Computed values

- LiBiO₃ (111) in Pnna, orthorhombic: DFT-r2SCAN r2SCAN energy change on adsorption of NH₃ without dissociation -0.82 eV
- CoB in Pnma, (210) surface: DFT-r2SCAN r2SCAN energy change on adsorption of NH₃ without dissociation -1.13 eV